* trigonal Ga6NP4As (space group P3m1): GFN1-xTB (tight binding) second-order elastic constant C44 31.13 GPa, isotropic Poisson ratio (VRH) 0.279, Vickers hardness H_V from an empirical formula 5.351 GPa, v_L (polycrystal) 5.294 km s⁻¹, polycrystalline transverse sound velocity 2.932 km s⁻¹, Θ_D (elastic) 351.4 K